Within RPBE, C diffusion along the (10-12)[1-210] symmetric tilt grain boundary in hcp Ru (remark: the same calculation in r2SCAN missed its lab check) is found to have an energy of substitutional C above the most favourable C configuration there of 1.45 eV and an interstitial C energy relative to the most stable C site there of 0.00 eV. in-plane diffusion of C in the Σ = 7 (321)[1̄11] symmetric tilt grain boundary of Rh (fcc) was studied in RPBE (remark: the same calculation in r2SCAN missed its lab check), where its energy of substitutional C above the most favourable C configuration there equals 0.73 eV and its interstitial C energy relative to the most stable C site there equals 0.00 eV.